Simulation summary

crystal & space group & case & theory & remark & result \\
\hline
bulk 2H-molybdenum(IV) sulfide & - & He_i migration, net charge 0 & hybrid DFT (HSE06) & this method missed its lab check & E_mig (within the (0 0 1) plane) 0.81 eV \\
La7Pd3 & P6_3mc & (0001) surface, terminated by La over 3 La & DFT (r2SCAN) & - & vacuum work function 2.75 eV \\
VO2 & I4/m & (110) surface, ending in O over V, from the bulk band edges & r2SCAN+U & - & E_vac − E_VBM 6.23 eV \\
Sc4PdAg3 & P4/mmm & (100) surface, terminated by 2 Ag (out of PdAg3) over 4 Sc & DFT (r2SCAN) & - & vacuum work function 3.78 eV \\
Ba3Sc2Cr2As2O5 & I4/mmm & neutral Sc vacancy, Sc-rich & DFT (r2SCAN) & - & E_f (unrelaxed) 12.89 eV; net moment change 0.0 μ_B \\
Ti3AlC4 & Pm-3m & neutral V_C defect, site 3d at 0.5 0 0, C-rich & DFT (r2SCAN) & - & E_form -1.74 eV \\
hafnon (hafnium orthosilicate) & - & nearest-neighbor F_O–B_Si pair & DFT (r2SCAN) & - & binding energy Eb (energy released on pairing) for B_Si^{×} + F_O^{•} -> (B_Si–F_O)^{•} 1.03 eV; binding energy Eb (energy released on pairing) for B_Si′ + F_O^{•} -> (B_Si–F_O)^{×} 1.69 eV \\
Sr2GaTaO6 & I4/m & interstitial H, in the growth that favours it most & r2SCAN with HSE06 band edges & further charges may be stable & defect formation energy of the +1 charge state for EF at the valence band edge -1.28 eV; defect formation energy of the -1 charge state for EF at the valence band edge 6.66 eV \\
AgHg2AlTe4 & I-42m & Mg_Al defect & hybrid DFT (HSE06) & - & acceptor ionization energy (0/-) 0.02 eV; (0/-) CTL below the CBM 0.95 eV \\
Y6WO12 & R-3 & (21-34) surface, terminated by 2 O over Y6WO8, from the bulk band edges & hybrid DFT (HSE06) & - & electron affinity 1.84 eV \\
BiSiTe3 & R-3 & V_Te defect & r2SCAN+rVV10 with HSE06 band edges & further charges may be stable & (2+/0) CTL above the VBM 0.08 eV; (2+/0) CTL below the CBM 1.16 eV; (0/2-) CTL above the VBM 0.73 eV; (0/2-) CTL below the CBM 0.51 eV \\
FePd5 & Cmmm & (110) surface, terminated by half a layer of Fe over Pd & DFT (r2SCAN) & - & half the trace of the surface stress tensor (tensile positive) 1.4 N/m \\